With HISS, we obtain for an N vacancy with added H near the interface of SiO2 on GaN(1-100) (0.5 Å into the GaN from interface 1) (remark: one site in one model; includes a wider rearrangement of the stack; its depth differs with its charge; the same calculation in HSE06 missed its lab check) a transition level above valence band of GaN (+2/+1) of 2.76 eV and a transition level above valence band of GaN (+1/0) of 3.20 eV.
With r²SCAN+rVV10, we obtain for one Kr atom in amorphous phase of Y2Si2O7 (at one cell's bottleneck, in a ring of 4 Y, 1 Si and 5 O atoms, centred 1.51 Å from the nearest atom of the undisturbed glass, closest contact Kr to O 2.53 Å, at the transition state) (remark: a learned potential made the glass; bonds of the glass change; counted from a lower form of the glass; a lower path may be missing) a harmonic wavenumber of the guest with the glass held still (highest mode) of 220 cm-1 and a harmonic wavenumber of the guest with the glass held still (2nd highest mode) of 140 cm-1.
With DFT (LDA), we obtain for polar orthorhombic (Pca21) HfO2 with La on 6.25% of the cation sites and compensating vacancies on 1.56% of the O sites ((001) film at 0% biaxial strain, one quasi-random Hf30La2O63 cell, uniform polarization reversal with the polar and spacer layers swapping roles) (remark: the same calculation in r2SCAN+rVV10 missed its lab check; real films switch at far lower fields) an intrinsic coercive field from the path's steepest slope (forward) of 20.0 MV/cm and an intrinsic coercive field from the path's steepest slope (backward) of 9.4 MV/cm.
With LAK on r²SCAN geometries, we obtain for an O atom (bonded to 1 In and 3 Zn; 3.32 Å from the defect) at an O vacancy (charge +2; the missing O was bonded to 2 In and 2 Zn; nearest metals In at 2.1 Å, In at 2.2 Å, Zn at 2.4 Å, Zn at 2.7 Å and Zn at 3.3 Å) in amorphous In-Zn mixed oxide with a molar In-to-Zn ratio of 1:1 (remark: such values missed their lab check; a learned potential made the glass) a quadrupole coupling C_Q of ¹⁷O of 2.82 MHz.
With PBEsol on HSE06 geometries, we obtain for the (Al_Hf + Si_Hf) complex in polar orthorhombic HfO2 (Pca2_1, orthorhombic) (charge 0, spin 1/2, about C1 symmetry, nucleus: Hf with 7 O at 2.05 to 2.41 Å, 2.41 Å from the atom with the most spin) (remark: a lower, rearranged state exists; the electron may be partly the host's own) a net spin on the atom (in its Voronoi cell) of -0.005 electrons.
With r²SCAN+rVV10, we obtain for one H2 molecule in amorphous CaMgSi2O6 (at one cell's bottleneck, in a ring of 2 Mg, 3 Si and 5 O atoms, centred 2.01 Å from the nearest atom of the undisturbed glass, closest contact H to O 2.16 Å, at the transition state) (remark: a learned potential made the glass; one of the path's saddles is unconfirmed, so the barrier may be too low) a Bader charge of the molecule of -0.03 e, a bond length in the molecule of 0.738 Å, a largest displacement of an atom of the glass of 0.32 Å and a strain energy of the glass of 0.24 eV.
With TASK on r²SCAN geometries, we obtain for GaN (space group P63mc) doped with 1.2×10²¹ cm⁻³ As (2.78% of the N sublattice) (neutral dopants on a regular lattice, r2SCAN cell of the dopant-free crystal, SOC off) (remark: not checked against measurements; the valence band edge is ill-defined) a calculated mean energy of the impurity band in the gap (above the valence band edge) of 0.26 eV, a calculated bottom of the impurity band in the gap (above the valence band edge) of 0.04 eV, a calculated top of the impurity band in the gap (above the valence band edge) of 0.56 eV, a filling of the impurity band in the gap of 100 %, a share on As of the impurity band in the gap of 23 % and a share on As's neighbors of the impurity band in the gap of 15 %.
Calculations on S substituting for Ru at the basal ⟨a⟩ edge dislocation in Ru (P6_3/mmc, hexagonal) (1/3⟨11-20⟩(0001) slip system, line direction ξ = ⟨1-100⟩, 1 defect per 9.3 Å of line length) with r²SCAN on PBEsol geometries (remark: this method missed its lab check in other metals) yield a binding energy to the dislocation (positive if they attract) of 2.97 eV.
Calculations on the gas-phase reaction Ru(cyclo[CHCHCHCHN])(EtCp) + SiH(OSiH3)3 → RuH(cyclo[CHCHCHCHN]) + Si(OSiH3)3(cyclo[C(CH2CH3)CHCHCHCH]) (second reactant: a molecular model of a hydride; surface modeled: silica) with PBE0-D3(BJ)//ωB97X-D3(BJ) (remark: not checked against measurements) yield a transition-state enthalpy at 298 K (relative to the separated reactants, singlet path, step 2 of 2) of 201.5 kJ/mol.
With RPBE on rescaled rev-vdW-DF2 geometries, we obtain for Nb substituting for one Al atom at a depth of 4.7 Å in Al(111) (remark: the same calculation in rev-vdW-DF2 missed its lab check on pure metals) a substitution energy (Nb taken from solid Nb, Al returned to solid Al) of -1.15 eV.
Calculations on a hydroxyl's O at an O vacancy holding two H (charge +2) in amorphous In-Ga oxide (In:Ga = 3:1) with HSE06 on r²SCAN geometries (remark: such values missed their lab check; a learned potential made the glass; some sites include a lasting rearrangement of the glass) yield a size of the quadrupole coupling C_Q of ¹⁷O (mean over 8 sites) of 5.11 MHz, a size of the quadrupole coupling C_Q of ¹⁷O (lowest of 8 sites) of 3.67 MHz, a size of the quadrupole coupling C_Q of ¹⁷O (highest of 8 sites) of 6.21 MHz, a scatter (1σ) of the size of the quadrupole coupling C_Q of ¹⁷O (over 8 sites) of 0.89 MHz, a size of the quadrupole coupling C_Q of ¹⁷O (mean over the 4 sites where it's bonded to 2 In and 1 Ga) of 5.25 MHz and a size of the quadrupole coupling C_Q of ¹⁷O (mean over the 3 sites where it's bonded to 3 In) of 4.80 MHz.
With ωB97M-V//PBE0-D3(BJ), we obtain for the gas-phase reaction [SiCl2]2 → 2 SiCl2 (remark: not checked against measurements) a Gibbs energy of reaction at 500 K and 1 bar of -6 kJ/mol and a Gibbs energy of reaction at 700 K and 1 bar of -40 kJ/mol.
With DFT-PBEsol, we obtain for the bcc W Σ9 (114)[1-10] symmetrical tilt grain boundary containing N (solute coverage of 1.17 nm⁻²) (remark: the same calculation in r2SCAN missed its lab check) a segregation energy from its most stable site in bulk W (negative if bound) (most stable site) of -2.53 eV.
Calculations on aqueous [Ge(C7H4O3)(OH)3]⁻ (trigonal bipyramidal, singlet, ligand bound by 1 carboxyl O and 1 phenolic O; ligand, in any protonation state: salicylate) with B3LYP-D4/C-PCM with no outer waters yield a highest harmonic wavenumber of 3801 cm-1.
With hybrid DFT (HSE06), we obtain for a Si dangling bond (backed by three O) near the interface of SiO2 on Si0.5Ge0.5(001) strained to Si (3.6 Å into the amorphous SiO2 from interface 2, total charge 0, reaction: Si• + NH3 → Si-NH2 + H) (remark: one path at one site in one model; the bonds that change differ from those named; an end point may not be fully relaxed; more than one step, with one saddle converged; the products have a lower arrangement; not checked against measurements) a reverse barrier of 0.19 eV.
Calculations on gaseous Sb(vinyl) (name: vinylantimony) with binary-encounter-Bethe (BEB) theory on G0W0 levels//ωB97X-D3(BJ) (remark: not checked against measurements) yield a total electron-impact ionization cross section at 10 eV of 0.632 Å², a total electron-impact ionization cross section at 12 eV of 1.69 Å², a total electron-impact ionization cross section at 15 eV of 3.28 Å², a total electron-impact ionization cross section at 20 eV of 5.70 Å², a total electron-impact ionization cross section at 30 eV of 8.68 Å² and a total electron-impact ionization cross section at 50 eV of 10.4 Å².
With DD-PBE0 on HSE06 geometries, we obtain for the (Ga_Si + Sc_Si) complex in 4H-SiC (4H polytype, charge -1, spin 1/2, on the hexagonal site of Si and the quasi-cubic site of Si, about Cs symmetry, nucleus: Si with 4 C at 1.87 to 1.89 Å, 4.51 Å from the atom with the most spin, mean of 2 alike) (remark: the isotropic part lacks core polarization) an isotropic ²⁹Si hyperfine coupling a of -3.70 MHz and an axial ²⁹Si hyperfine coupling b (A∥ = a + 2b) of -1.96 MHz.
Calculations on Zn2SnO4 (P4122) containing 7.7×10²⁰ cm⁻³ substitutional Ta on Sn sites (6.25% site fraction) (neutral dopants on a regular lattice, r2SCAN cell of the dopant-free crystal, SOC off) with LAK on r²SCAN geometries (remark: the same calculation in HSE06 missed its lab check) yield a calculated change in the band gap (undoped host with as many electrons in jellium) of -0.004 eV, a rise of the absorption edge (undoped host with as many electrons in jellium) of 0.940 eV, an optical effective mass (undoped host with as many electrons in jellium) of 0.399 m_e and a unscreened plasma energy (undoped host with as many electrons in jellium) of 1.63 eV.
Calculations on an O atom (neighbours Zn at 2.01 Å (which has 4 O), Zn at 2.10 Å (4 O), In at 2.13 Å (4 O), In at 2.28 Å (6 O); 2.85 Å from the defect) at an O vacancy (charge 0; the missing O was bonded to 1 In, 1 Ga and 2 Zn; nearest metals Ga at 1.6 Å, Zn at 1.8 Å, In at 2.2 Å, Zn at 2.6 Å and Ga at 3.5 Å) in reduced-density amorphous InGaZnO4 (ρ = 5.53 g cm⁻³) (broadened by 1 eV, energy scale aligned to the experimental peak of ZnO) with r²SCAN with half a core hole (remark: not checked against measurements; a learned potential made the glass) yield a peak cross-section of the O K-edge absorption (1st of 3 peaks) of 1.06 Mb, a peak cross-section of the O K-edge absorption (2nd of 3 peaks) of 1.00 Mb and a peak cross-section of the O K-edge absorption (3rd of 3 peaks) of 0.53 Mb.
With RPBE, we obtain for Ge diffusion along the coincidence interface of Ir(111) with O-terminated α-quartz SiO2(0001) (matched at 13:4 surface cells, rotated by 13.9°, SiO2 strained by -0.4% and -0.4%) (remark: the same calculation in r2SCAN missed its lab check; an idealized interface) a migration barrier of the pair of substitutional Ge and a vacancy on Ir sites (along [-101]) of 2.41 eV and a migration barrier of the pair of substitutional Ge and a vacancy on Ir sites (along [1-21]) of 2.41 eV.
With HSE06 ΔSCF on r²SCAN+rVV10 geometries, we obtain for a surface O atom (bonded to Si, and to Sb of the adsorbate; 0.3 Å below the adsorbate-free surface's top heavy atom; one of 2 alike) beside the adsorbed product of the step O-H* + O-Sb(OEt)2* → (O)2Sb(OEt)* + EtOH (earlier: Sb(OEt)3 binds at O-H and loses OEt as EtOH) on amorphous SiO2 with 4.1 OH per nm² (coverage 0.69 per nm²) (remark: its lab check passed, but had no case like this; one small patch, and a learned potential made the glass; the surface is metastable, as it has a lower form; the product may have lower forms; less sure, as electrons probably drifted into a level that the hole pulls down) a core-level O 1s binding energy (from the vacuum level of the adsorbate-free surface, calibrated to one measured line) of 537.12 eV and a core-level O 1s binding-energy shift (relative to the substrate's own line) of -1.05 eV.
With LDA on r²SCAN+rVV10 geometries, we obtain for the VN/o-Hf0.5Zr0.5O2/VN stack in short circuit ((001)-oriented Pca2_1 film, N-terminated (111) electrodes) (8 cation layers, ordered alloy, rock-salt VN strained to match the film, abrupt interfaces, single domain, polarization referenced to cubic fluorite) (remark: the same calculation in HSE06 missed its lab check; an electrode reconstructed; sensitive to spin) an electron barrier (interface that the polarization points toward) of 2.91 eV and a hole barrier (interface that the polarization points toward) of 1.14 eV.
With DFT (r2SCAN), we obtain for a Ga atom (bonded to 4 O; to 5 O without the defect; 3.37 Å from the defect) at an O vacancy with one H 2.9 Å away (charge -1; as H on metal; the missing O was bonded to 3 Ga; the metals nearest to the vacant site are Ga at 1.6 Å, Ga at 1.6 Å, Ga at 2.1 Å, Ga at 3.4 Å and Ga at 3.4 Å) in amorphous Ga-Zn mixed oxide with a molar Ga-to-Zn ratio of 5:1 (remark: such values missed their lab check; a learned potential made the glass; metals trap two of the electrons) a quadrupole coupling C_Q of ⁷¹Ga of 16.5 MHz and a field-gradient asymmetry η of 0.49.
Calculations on the reaction SiCl4* → SiCl3* + Cl* on Si-terminated Mo3Si(110) precovered with 4.4 Cl per nm² (1.35 nm² cell) with optB88-vdW//rev-vdW-DF2 (remark: the same calculation in rev-vdW-DF2 missed its lab check on clean surfaces' barriers; DFT didn't follow the whole path; it binds differently on the clean surface; the clean surface's value is doubtful) yield an energy of the transition state less that on the clean surface, both relative to the gas of -0.15 eV.
Calculations on the reaction MoO2Br2* → MoOBr2* + O* on Si-terminated tetragonal MoSi2(112) precovered with 19.4 Mo per nm² (1.24 nm² cell) with optB88-vdW//rev-vdW-DF2 (remark: the same calculation in rev-vdW-DF2 missed its lab check on clean surfaces' barriers; the barrier may be far too high, as the path may not begin at the reactant's lowest pose; the clean surface's value is doubtful) yield an energy of the transition state less that on the clean surface, both relative to the gas of -3.73 eV.
Calculations on a Zn atom (bonded to 4 O at 1.89 to 2.29 Å) in a-InGaZnO (In:Ga:Zn = 2:1:1) (undefected host, quenched structure no. 8) with HSE06 on r²SCAN geometries (remark: such values missed their lab check; a learned potential made the glass) yield a quadrupole coupling C_Q of ⁶⁷Zn of -32.6 MHz.
With r²SCAN+rVV10, we obtain for the tetragonal polymorph of HfO2 (P42/nmc) with 6.25% of its cation sites taken by Mg and 6.25% by Mo (σ = 0, single SQS configuration, Hf28Mg2Mo2O64) (remark: the tetragonal cell is distorted, and is tetragonal only on average) an effective coordination number of Mg of 5.9, a mean bond length of Mg of 2.150 Å, an effective coordination number of Hf of 6.7, a mean bond length of Hf of 2.132 Å, an effective coordination number of Mo of 4.5 and a mean bond length of Mo of 1.839 Å.
With ωB97M-V/SMD//B3LYP-D4, we obtain for aqueous scission of the Si-Si bond in SiH(OH)-Si by HF together with H3O⁺ on the edge of a 10-atom silicon cage terminated with H, a cluster model of Si (100) (with 3 extra water molecules treated explicitly, 1 mol L⁻¹ preassembled etchant, via an associative pathway) (remark: this method missed its lab check) an electronic energy of the reactant complex relative to the separated reactants of -45.3 kJ/mol, an electronic energy of the first transition state relative to the separated reactants (Si-F forms and H transfer) of -3.6 kJ/mol, an electronic energy of the intermediate relative to the separated reactants (adduct) of -10.6 kJ/mol, an electronic energy of the second transition state relative to the separated reactants (Si-Si breaks and 2 H transfers) of 26.6 kJ/mol and an electronic energy of the product complex relative to the separated reactants of -135.8 kJ/mol.
With LAK ΔSCF on r²SCAN geometries, we obtain for an O atom (neighbours In at 2.19 Å (which has 6 O), In at 2.19 Å (6 O), In at 2.26 Å (6 O), In at 2.39 Å (6 O); 2.49 Å from the defect) at interstitial H (charge -1; as H on metal; nearest metals Zn at 1.6 Å, In at 1.9 Å, Zn at 2.1 Å, Zn at 2.6 Å and Zn at 3.2 Å) in amorphous In-Zn mixed oxide with a molar In-to-Zn ratio of 1:2 (remark: not checked against measurements; a learned potential made the glass; usually not the lowest form at this charge; without the cell's charged background, about 0.2 eV higher per unit of positive charge) a core-level O 1s binding-energy shift (relative to its element's mean in the defect-free film) of -0.85 eV.
Calculations on interstitial H near the interface of Hf0.5Zr0.5O2/SiO2 on Si(001) (2.3 Å into the amorphous Hf0.5Zr0.5O2 from interface 2, the first interface of SiO2 with Hf0.5Zr0.5O2, bonded to 1 O at charge +1, bonded to 2 Hf at charge -1) with DFT (r2SCAN) (remark: one site in one model; shallow levels aren't counted; includes a wider rearrangement of the stack) yield a stable charge with the Fermi level at the VBM of Si of 1 e and a stable charge with the Fermi level at the CBM of Si of -1 e.
With TASK, we obtain for a germanium vacancy near the interface of HfO2/SiO2 on Si0.75Ge0.25(001) coherently strained to Si (at 3.1 Å into Si0.75Ge0.25 off interface 4, the Si0.75Ge0.25 (001) lower face bordering SiO2, with bonds to 2 Ge and 2 Si) (remark: one site in one model; not converged with the cell's size; the same calculation in HSE06 missed its lab check) a transition level above valence band of Si0.75Ge0.25 (0/-1) of 0.27 eV and a transition level above valence band of Si0.75Ge0.25 (-1/-2) of 0.63 eV.
With DFT (r2SCAN), we obtain for an O atom (bonded to 2 Ga and 1 Zn; 2.88 Å from the defect) at interstitial H (charge -1; as H on metal; nearest metals Ga at 1.6 Å, Zn at 2.4 Å, Ga at 2.8 Å, Zn at 2.9 Å and Ga at 3.0 Å) in a-InGaZnO (In:Ga:Zn = 1:4:1) (remark: such values missed their lab check; a learned potential made the glass; usually not the lowest form at this charge) a quadrupole coupling C_Q of ¹⁷O of 5.20 MHz and a field-gradient asymmetry η of 0.39.